DFT results

formula; symmetry; system; functional; remark; result
amorphous SiO2 with 4.1 OH per nm²; -; "C atom (in a molecule with no bond to the surface; bonded to 4 C) of intact adsorbed dicobalt hexacarbonyl tert-butylacetylene, coverage 0.69 per nm²"; PBEsol ΔSCF on r2SCAN+rVV10 geometries; "its lab check passed, but had no case like this; one small patch, and a learned potential made the glass; the surface is metastable, as it has a lower form"; core-level C 1s binding energy (from the vacuum level of the adsorbate-free surface, calibrated to one measured line) 290.41 eV
aqueous conversion of [Zn(NO3)(OH)(H2O)3] (distorted octahedral, singlet, ligand bound by 2 O) to [Zn(NO3)(OH)(H2O)4] (octahedral, singlet, ligand bound by 1 O); -; "balanced by liquid water; ligand, in any protonation state: nitrate"; PBE0-D3(BJ)/SMD//B3LYP-D4 with no outer waters; not checked against measurements; standard Gibbs energy change at 25 °C 8.9 kJ/mol
gaseous InMe2(NHMe); -; -; PBE0-D3(BJ); -; "dipole moment 0.53 D; HOMO energy -5.97 eV; theoretical HOMO-LUMO gap 5.45 eV; zero-point energy 325.8 kJ/mol; standard entropy at 298 K 413 J/(mol K); harmonic wavenumber of the strongest infrared band 2980 cm-1"
Si(100)-(2×1), with one H on each dimer atom; -; "F atom (bonded to Si of the surface; one of 2 alike) of reacted SF6 (split into F4S (with no bond to the surface) and 2 × F (on Si)), coverage 0.85 per nm²"; HSE06 ΔSCF on r2SCAN+rVV10 geometries; "not checked against measurements; other products may be lower"; core-level F 1s binding-energy shift (relative to F bonded to S in gaseous SF6) -4.23 eV
SiC* → C* + Si* on Ru(10-15); -; -; r2SCAN+rVV10//rev-vdW-DF2; not checked against measurements; reaction energy (each species adsorbed separately) -1.10 eV
hydroxylated cubic bixbyite In2O3(111) at a bridging OH coverage of 3.4 per nm²; -; "band of the bend of OH bonded to three In (the lower in wavenumber of 2 such; one mode per cell) at the reacting site after the step O-H* + MoO2Cl2 → O-MoO2Cl* + HCl, supercell cross-section 1.8 nm²"; PBEsol; "not checked against measurements; noisy force constants; the product may have lower forms; rough, from few k-points"; infrared intensity (per cell, summed over both in-plane directions) 350 km/mol
removal of one chlorine atom from an isolated Ga(GeH3)Cl2 molecule to leave Ga(GeH3)Cl; -; -; ωB97M-V//ωB97X-D3(BJ); not checked against measurements; bond dissociation energy at 0 K 4.23 eV
the gas-phase reaction ReCp(CO)2(thf) → ReCp(CO)2 + THF; -; thf: tetrahydrofuran; CCSD(T)//PBE0-D3(BJ); not checked against measurements; bond dissociation enthalpy at 298 K 132.6 kJ/mol
Al(N(CH3)2)2 adsorbed on Al-terminated θ-CuAl2(001) precovered with 13.7 O per nm²; -; 1.46 nm² cell; optB88-vdW//rev-vdW-DF2; "the same calculation in rev-vdW-DF2 missed its lab check on clean surfaces; the surface itself rearranges; the layer rearranges into a higher form than its reference, and a lower one may exist; the layer has a lower arrangement that the search missed; may include a further rebuilding of the surface"; "formation energy (against Al(s), CH4(g), NH3(g) and H2(g)) -1.03 eV; change in adsorption energy from the clean surface (positive if weaker) -2.16 eV"
second transition state of F⁻ attack on the SiGe model cluster GeH(OH)2-SiH3 in aqueous solution (Ge–Si cleavage pathway); -; "3 further explicit waters, etchant at 1 mol/L, associative path; at this point: Ge-Si breaks"; ωB97M-V/SMD//B3LYP-D4; -; "Ge-Si Wiberg bond order (bond to the leaving group) 0.14; intrinsic atomic orbital charge on the central Ge 1.49 e; intrinsic atomic orbital charge on the leaving Si -0.28 e"
abstraction PtCl2(CO)2(g) + H(g) → PtCl(CO)2(g) + HCl(g); -; -; transition-state theory with Eckart tunneling on PBE0-D3(BJ)//ωB97X-D3(BJ); "not checked against measurements; in ωB97M-V at 300 °C it's limited by collisions, so only an upper bound; overstated, as the saddle lies below the reactants; strong spin-orbit coupling is left out"; "log10 of the rate constant in cm³ molecule⁻¹ s⁻¹ (100 °C, high-pressure limit) -8.7; log10 of the rate constant in cm³ molecule⁻¹ s⁻¹ (200 °C, high-pressure limit) -8.6; log10 of the rate constant in cm³ molecule⁻¹ s⁻¹ (300 °C, high-pressure limit) -8.6; log10 of the rate constant in cm³ molecule⁻¹ s⁻¹ (400 °C, high-pressure limit) -8.5"
gaseous IrO2(OH)2; -; name: dihydroxodioxoiridium; ωB97M-V//ωB97X-D3(BJ); -; "O 2p share of the orbital emptied by vertical ionization 60 %; Ir 5d share of the orbital emptied by vertical ionization 40 %; root-mean-square radius of the orbital emptied by vertical ionization 1.6 Å"
Sc3NiSi3; C2/m, No. 12; r²SCAN meta-GGA geometry, axes labelled c, a, b from longest to shortest; r2SCAN + Boltzmann transport with a constant mean free path; this method missed its lab check; "apparent carrier density from the size of the mean Hall coefficient at 295 K 1.57 ×10²² cm⁻³; Hall mobility at 295 K per nm of mean free path 1.62 cm²/(V s)"
Pca2₁ Hf0.5Zr0.5O2 with 6.25% Gd on cation sites, compensated by vacancies on 1.56% of O sites; -; zero stress, single Hf15Zr15Gd2O63 SQS, homogeneous polarization switching via the tetragonal phase; HSE06 on r2SCAN+rVV10 geometries; "not checked against measurements; the tetragonal structure is distorted"; switching barrier 48.2 meV per formula unit
gas-phase ligand-exchange reaction SiF4 + Al(C2H5)3 → SiF3CH2CH3 + Al(C2H5)2F; -; -; r2SCAN-D4//ωB97X-D3(BJ); not checked against measurements; reaction enthalpy at 298 K -75.5 kJ/mol
3C-SiC (F-43m) at a substitutional Sb doping level of 7.6×10²⁰/cm³ (1.56% of Si sites); -; periodic dopants in charge state q = 0, undoped lattice parameters from r2SCAN, w/o SOC; r2SCAN; not checked against measurements; number of free electrons per dopant 1
surface-bound SiH4 on silicon-terminated TaSi2(10-12); -; -; detailed balance with unit sticking on r2SCAN+rVV10//rev-vdW-DF2; "the same calculation in rev-vdW-DF2 missed its lab check on binding energies; some starts fell apart, so it may be short-lived"; "log10 of the desorption rate constant in s⁻¹ (200 °C) 6.9; log10 of the desorption rate constant in s⁻¹ (300 °C) 8.5; log10 of the desorption rate constant in s⁻¹ (400 °C) 9.6"
gallium antimonide (GaSb); F-43m, No. 216; Zr_Ga at the (111) intrinsic stacking fault, defect charge of +1; HSE06 on r2SCAN geometries; not checked against measurements; segregation energy (on the site nearest the fault plane, negative if bound, from the side of the polar fault on which the guest's energy is lower) -0.147 eV
TaCoB2; Pnma; r2SCAN structure, axes b < a < c; r2SCAN; -; "product ρλ of resistivity and mean free path (constant mean free path, along a) 35.3 ×10⁻¹⁶ Ω m²; product ρλ of resistivity and mean free path (constant mean free path, along b) 28.0 ×10⁻¹⁶ Ω m²; product ρλ of resistivity and mean free path (constant mean free path, along c) 26.5 ×10⁻¹⁶ Ω m²; product ρλ of resistivity and mean free path (constant mean free path, from the conductivity's mean over directions) 29.5 ×10⁻¹⁶ Ω m²"
amorphous InGaZnO4 generated with a cooling rate of 270 K/ps; -; "Zn atom (bonded to 3 O; to 4 O without the defect; 2.43 Å from the defect) at an O vacancy holding one H (charge -1; as H on metal; the missing O was bonded to 1 In, 1 Ga and 2 Zn; nearest metals Ga at 1.9 Å, Zn at 2.4 Å, Zn at 2.5 Å, In at 2.9 Å and Ga at 3.4 Å)"; HSE06 on r2SCAN geometries; "such values missed their lab check; a learned potential made the glass; it may ionize in a larger cell; metals trap two of the electrons, and in HSE06 such forms are almost never as stable as charge +1"; quadrupole coupling C_Q of ⁶⁷Zn 60.1 MHz
amorphous Si3N4 with 4.3 NH2 and 4.3 NH per nm²; -; "reaction N-H* + Ru(EtCp)2 → N-Ru(EtCp)* + EtCpH (Ru(EtCp)2 = bis(ethylcyclopentadienyl)ruthenium) at a full inhibitor layer of butyltrihydroxysilane (bound by Si(nBu)(OH)3 + NH2* → SiC4H11O3* + NH3; 3.4 per nm²), less one molecule per cell,, 1.16 nm² cell"; ωB97M-V//r2SCAN+rVV10; "not checked against measurements; its edge-sharing tetrahedra may be unusually reactive; one patch of a glass that a learned potential made; the reference layer relaxed to a lower form; the separated products may be too high; the slab has a lower form"; reaction energy (from the separated reactants to the separated products) 2.37 eV
Al_Zr substitutional defect in the TiN(001)/m-ZrO2(010)/TiN(001) heterostructure with 5.5 O/nm² in excess; -; in m-ZrO2, 10.8 Å from the outermost atomic plane of the electrode at interface 1, coordinated by 7 O, 9.2×10¹³ cm⁻²; LAK; one site in one model; "charge state at the electrode's Fermi level -1 e; number of Bader electrons that the electrode gains from the defect -0.38; Bader charge of the Al atom 2.60 e"
an adlayer of ZrCp on Si-terminated ZrSi2(021) (axes c < a < b); -; 1.53 nm² cell; optB88-vdW//rev-vdW-DF2; not checked against measurements; "mean formation energy per adsorbate (0.7 per nm², against Zr(s), CH4(g) and H2(g)) 2.77 eV; mean formation energy per adsorbate (1.3 per nm², against Zr(s), CH4(g) and H2(g)) 2.78 eV; mean formation energy per adsorbate (2.0 per nm², against Zr(s), CH4(g) and H2(g)) 2.86 eV; mean formation energy per adsorbate (2.6 per nm², against Zr(s), CH4(g) and H2(g)) 3.04 eV; mean formation energy per adsorbate (3.3 per nm², against Zr(s), CH4(g) and H2(g)) 3.31 eV; mean formation energy per adsorbate (3.9 per nm², against Zr(s), CH4(g) and H2(g)) 3.53 eV"
ring-C6 adsorbed on Mo(110); -; ring-C6: a ring of bare carbon atoms; rev-vdW-DF2; this method missed its lab check; formation energy (against CH4(g) and H2(g)) 7.74 eV
isolated system of one neutral beryllium atom and one neutral germanium atom; -; lowest-lying state found, measured from the free-atom dissociation limit; scalar-relativistic r2SCAN; not checked against measurements; "interaction energy (1.4 Å apart) 5.140 eV; interaction energy (1.5 Å apart) 2.716 eV; interaction energy (1.6 Å apart) 0.972 eV; interaction energy (1.8 Å apart) -0.950 eV; interaction energy (2 Å apart) -1.645 eV"
amorphous phase of In-Ga-Zn-O with 1:1:4 cation stoichiometry; -; "O atom (bonded to 2 Ga and 2 Zn; to 2 Ga and 1 Zn without the defect; 3.58 Å from the defect) at an O vacancy (charge +2; the missing O was bonded to 1 Ga and 3 Zn; nearest metals Zn at 2.2 Å, Zn at 2.4 Å, Ga at 2.4 Å, Zn at 2.6 Å and Ga at 3.1 Å)"; LAK on r2SCAN geometries; "such values missed their lab check; a learned potential made the glass"; quadrupole coupling C_Q of ¹⁷O 3.77 MHz
D024 TiNi3; -; after r2SCAN structural relaxation; PBEsol; -; "ballistic conductance per area (across the (0001) plane) 0.211 ×10¹⁵ S/m²; ballistic conductance per area (across the (10-10) plane) 0.138 ×10¹⁵ S/m²; ballistic conductance per area (across the (11-20) plane) 0.138 ×10¹⁵ S/m²; ballistic conductance per area (across the (10-11) plane) 0.156 ×10¹⁵ S/m²"
a-Si:H with C_H = 10 at.% (simulation cell: H12Si108); -; reaction Si-H + H2O → Si-OH + H2 of one molecule with one Si-H bond, at one 1.49 Å bond picked as typical, with the attacked Si bonded to H at 1.49, H at 1.49, Si at 2.34 and Si at 2.36 Å, and the leaving H to 1 Si; r2SCAN on r2SCAN+rVV10 geometries; "not checked against measurements; a learned potential made the glass; some cells of the glass have a lower form"; energy of the molecule beside the bond before it reacts (relative to the free gas and the empty glass) 0.69 eV
single Cu adatom on the Ta(110) surface whose outermost layer is one-quarter Ag; -; -; r2SCAN+rVV10; the added element's arrangement is assumed; energy change on exchange with a surface atom -0.538 eV
amorphous HfO2 with 6.7 OH per nm²; -; "reaction O-H* + HfCpCl3 → O-Hf(C5H5)Cl2* + HCl (HfCpCl3 = trichloro(cyclopentadienyl)hafnium) at a full inhibitor layer of (dimethylamino)trimethylsilane (bound by SiMe3(NMe2) + H* → SiC3H9* + C2H7N; 2.5 per nm²), 1.19 nm² cell, gas at 10 Pa"; transition-state theory on ωB97M-V//r2SCAN+rVV10; "not checked against measurements; from a constrained structure, not a true saddle; one patch of a glass that a learned potential made; with estimated vibrations"; log10 of the rate constant of the reaction from the adsorbed state in s⁻¹ (250 °C) -1.8
substitutional Mn on the Zr site in freestanding 1T-ZrSe2 monolayer; -; -; dielectric-dependent range-separated hybrid r2SCAN; -; "highest stable charge 0.00 e; lowest stable charge -2 e"
bilayer of MoSSe (Se-Mo-S from the bottom) on WSe2 in AbA AcA stacking; -; stacking sequence read from the bottom up, capital letters denote anions, lattice-matched by strain; HSE06-D3(BJ) on r2SCAN+rVV10 geometries; not checked against measurements; electrostatic potential step (vacuum above minus below) -779.5 mV